According to RPBE//r2SCAN+rVV10, the reaction AsHC(CH3)3* → AsH* + H* + CH2C(CH3)2(g) (β-hydride elimination; the group's β H atom goes to a surface Si atom that is two bonds from its site) at the two atoms of one dimer (Si-AsHC(CH3)3 and Si-H) on clean Si(001)-(2×1) apart from the reaction site (2.36 nm² cell) (remark: not checked against measurements; a bare dimer is flat rather than buckled in some state) has an activation barrier of 1.45 eV and a barrier for the back reaction of the adsorbed products of 0.90 eV.
According to transition-state theory on ωB97M-V//r2SCAN+rVV10, the reaction O-H* + B2H6 → O-B2H5* + H2 on amorphous SiO₂ after drying, with exposed, strained Si and a free OH coverage of 1.4 per nm² (1.45 nm² cell, gas at 10 Pa) (remark: r2SCAN+rVV10 missed its lab check on sticking probabilities; one patch of a glass that a learned potential made; other bonds change too; the slab has a lower form; with estimated vibrations) has a log10 of the net rate per site in s⁻¹ at 150 °C, ignoring competing reactions of -8.0, a log10 of the net rate per site in s⁻¹ at 250 °C, ignoring competing reactions of -6.3, a log10 of the net rate per site in s⁻¹ at 350 °C, ignoring competing reactions of -5.1 and a log10 of the net rate per site in s⁻¹ at 450 °C, ignoring competing reactions of -4.2.
According to HSE06 hybrid DFT, the N_O defect in melt-quenched amorphous InGaZnO₄ (quench rate: 3 K/ps) (at an O site originally bonded to Ga at 1.85 Å, Zn at 1.97 Å, Zn at 2.14 Å, In at 2.21 Å, Fermi level at the conduction band minimum, against ½N2 and ½O2) (remark: a learned potential made the glass; not checked against measurements, and a related check on crystals missed; one site in one model) has a defect formation energy, q = -1 of 3.71 eV.
At the HSE06 hybrid DFT level, a Si atom (bonded to 4 Si at 2.36 to 2.43 Å; 2.6 Å from the defect's centre; 1.5 Å into the Si from the interface) at interstitial H (charge -1; 0.5 Å into the amorphous SiO2 from the interface) in a stack of SiO2 on Si(111) (remark: one small model of the interface) shows a silicon partial atomic charge (IAO scheme, ground state) of -0.17 e.
At the rev-vdW-DF2 + harmonic transition-state theory level, migration of the H atom deeper into Ru at its (0001) surface (the most weakly bound atom of an adsorbed layer of 15.7 H atoms/nm² (9 per cell), with the others left on the surface, from its most stable site on the surface to that up to 2.15 Å deep, no tunneling) (remark: not checked against measurements) shows a common logarithm of the first-order rate constant (s⁻¹) at 200 °C of 2.4, a common logarithm of the first-order rate constant (s⁻¹) at 300 °C of 4.3 and a common logarithm of the first-order rate constant (s⁻¹) at 400 °C of 5.6.
At the PBEsol ΔSCF on r2SCAN+rVV10 geometries level, a Ta atom (bonded to 5 N, and to 4 Mo of the surface) of intact adsorbed Ta(NMe2)5 on adsorbate-free Mo(110) (coverage 0.89 per nm²) (remark: not checked against measurements; partly dissociated, with a bond stretched by over 18%; at best metastable, as a reacted form is lower; less sure for a transition metal in a compound) shows a core-level Ta 4f7/2 binding-energy shift (relative to Ta bonded to 5 N in gaseous Ta(NMe2)5, after adding the adsorbate-free surface's work function) of -0.60 eV.
According to r2SCAN ΔSCF on r2SCAN+rVV10 geometries, amorphous HfO₂ with 6.7 F atoms/nm² (remark: its lab check passed, but had no case like this; one small patch, and a learned potential made the glass; the surface is metastable, as it has a lower form) has an EB(O 1s) (interior site ~7 Å deep, E_vac = 0, calibrated to one experimental line) of 535.63 eV.